DFT results

formula & symmetry & case & method & remark & result \\
\hline
monoclinic hafnium oxide & - & Ir substituting for Hf, charge-state-specific ground-state geometry & r2SCAN & the spin is unsure; not checked against measurements & (+/0) donor level above the valence band 1.09 eV; pressure coefficient of ε(+1/0) − E$_{V}$ 26 meV/GPa; pressure derivative of the (+1/0) level depth below the conduction-band minimum -21 meV/GPa \\
Ru (ruthenium) & P6$_{3}$/mmc & Al randomly substituted for Ru, 3.1 for every 100 atomic sites of the perfect crystal & PBEsol & - & typical nearest-neighbor distance d(Al–Al) 3.71 angstrom; typical distance d(Al–Ru) to the closest Ru atom 2.64 angstrom; typical nearest-neighbor distance d(Ru–Ru) 2.61 angstrom \\
Cu(111) with adsorbed BOC(CF$_{3}$)(CHC(CF$_{3}$)(O)) & - & - & optB88-vdW//rev-vdW-DF2 & the same calculation in rev-vdW-DF2 missed its lab check & formation energy with respect to gaseous BH$_{3}$, H$_{2}$O, CH$_{4}$, HF and H$_{2}$ 8.25 eV \\
the gas-phase dissociation tBuNHNH2 → (CH3)3CNNH2 + H & - & parent molecule: tert-butylhydrazine & ωB97M-V//ωB97X-D3(BJ) & not checked against measurements & 0 K bond dissociation energy 3.37 eV \\
Si(110) with a nitrided SiO$_{2}$ layer & - & Si dangling bond (backed by three Si, a centre of the Pb family) near the interface, 0.8 Å into Si from interface 1, E$_{F}$ = E$_{VBM}$(Si), H$_{2}$ molecule reference & r2SCAN & one site in one model; not checked against measurements & formation energy of the defect in charge state +1 relative to the same site passivated by hydrogen 1.20 eV; formation energy of the defect in charge state 0 relative to the same site passivated by hydrogen 1.09 eV; formation energy of the defect in charge state -1 relative to the same site passivated by hydrogen 1.79 eV \\
a 4-layer stack of MoS2 in AbA BcB CaC AbA stacking & - & sites lettered from the bottom, anions in capitals, in an applied vertical field D/ε0, positive upward, atoms held fixed, steps are vacuum above minus below, without the applied field's own drop & LDA & not checked against measurements & potential step under an external out-of-plane electric field of 2 V/nm 3917.2 mV \\
amorphous Si3N4 with 4.3 NH2 and 4.3 NH per nm² & - & etch step (*N)2SiF2 + HCl(g) → (*N)SiClF2 + *NH (HCl breaking the Si-N back bond; once the site has reacted with 1 HF; the site also has a dative bond to *NH), at the Si that starts bonded to F at 1.64, F at 1.68, N at 1.86, N at 1.96 and N at 1.97 Å, whose 1.86 Å bond breaks, 1.16 nm² cell & r2SCAN+rVV10 & its edge-sharing tetrahedra may be unusually reactive; one patch of a glass that a learned potential made; one site of one small amorphous model; other bonds change too; the surface is metastable, as it has a lower form & outward dipole moment of the cell with the products adsorbed, relative to the unreacted surface 0.15 e Å \\
a-InGaZnO$_{4}$ with 6.9 OH/nm² & - & reaction O-H* + O-SiMe2(NMe2)* → (O)2SiMe2* + HNMe2 (later ligand exchange; following O-H* + SiMe2(NMe2)2 → O-SiMe2(NMe2)* + HNMe2; the grafted Si is bonded to one O of the surface), cell cross-section 1.16 nm² parallel to the surface & rev-vdW-DF2//r2SCAN+rVV10 & r2SCAN+rVV10 missed its lab check on barriers; a higher saddle may lie on the way; may be largely strain; one patch of a glass that a learned potential made; other bonds change too; the saddle covers only part of the step & E$_{a}$,rev (from adsorbed products) 0.20 eV; ΔE‡_overall, largest rise from any state to a subsequent one, desorption step included 1.08 eV \\
gas-phase dissociative attachment (e + RhF$_{2}$(OH) → OH + RhF$_{2}$⁻) & - & - & r2SCAN-D4//ωB97X-D3(BJ) & not checked against measurements & thermochemical threshold E$_{th}$(0 K) -0.07 eV \\
gas-phase reaction Te(SiMe3)2 + HF → Te(SiMe3)F + SiHMe3 & - & - & r2SCAN-D4//PBE0-D3(BJ) & not checked against measurements & molar enthalpy of reaction, Δ_rH_m, at 298 K 117.6 kJ mol⁻¹ \\
clean (111) surface of platinum & - & one impact of a neutral 14.3 eV Xe atom, θ$_{i}$ = 45° from the normal, impact parameters b$_{1}$ = 1.63 Å and b$_{2}$ = 1.95 Å (both top-layer Pt), T$_{s}$ = 0 K, depth = 0 at the topmost host atom, negative above & r2SCAN molecular dynamics & one trajectory, not a mean & E$_{k}$(slab) after 89.2 fs 0.47 eV; E$_{k}$(slab) after 96.3 fs 1.21 eV; E$_{k}$(slab) after 128.4 fs 4.09 eV; E$_{k}$(slab) after 171.5 fs 3.28 eV; E$_{k}$(slab) after 213.3 fs 2.20 eV; E$_{k}$(slab) after 255.2 fs 1.95 eV \\
CH$_{2}$C(C)O on the (111) surface of molybdenum & - & - & rev-vdW-DF2 & - & net charge of the adsorbed species by Bader analysis -1.71 e; change in work function due to adsorption of one adsorbate per 1.2 nm² -0.06 eV; highest harmonic wavenumber of the adsorbate 3124 cm-1 \\
CH4 adsorbed on chlorinated rutile TiO2(110), with 2.6 terminal Cl and 2.6 bridging Cl per nm² & - & coverage 0.87 per nm², intact & ωB97M-V//r2SCAN+rVV10 & not checked against measurements; depends on the slab's thickness & adsorption energy (negative if bound) -0.35 eV \\
a-Al$_{2}$O$_{3}$ (7.2 OH/nm²) & - & F atom (bonded to Si; F-Si 1.69 Å; one of 3 alike) of intact adsorbed SiF4, θ = 0.90 nm⁻² & HSE06 ΔSCF on r2SCAN+rVV10 geometries & its lab check passed, but had no case like this; one small patch, and a learned potential made the glass; the surface is metastable, as it has a lower form; a bond of the surface opens & F 1s XPS peak position on a binding-energy scale zeroed at the adsorbate-free surface's vacuum level and calibrated with one measured line 691.07 eV \\
single Mo adatom on the W_0.75Au_0.25 top layer of W(110) & - & - & transition-state theory on PBEsol with r2SCAN+rVV10's prefactor & not checked against measurements; the added element's arrangement is assumed & Γ$_{hop}$ per path in the easiest direction at 25 °C 3.5e-15 s⁻¹; Γ$_{hop}$ per path in the easiest direction at 100 °C 1e-09 s⁻¹; Γ$_{hop}$ per path in the easiest direction at 250 °C 0.0018 s⁻¹; Γ$_{hop}$ per path in the easiest direction at 400 °C 5.0 s⁻¹ \\
bare Si$_{0.5}$Ge$_{0.5}$(100) slab whose surface dimers are buckled with p(2×2) periodicity & - & reaction BCl3 → BCl2* + Cl*, 10 Pa gas pressure, 1.22 nm² cell & transition-state theory on optB88-vdW//r2SCAN+rVV10 & r2SCAN+rVV10 missed its lab check on sticking probabilities; no saddle was found; one random arrangement of the alloy & log₁₀ of the forward reaction rate per surface site (s⁻¹) at 250 °C, back reaction ignored 4.3 \\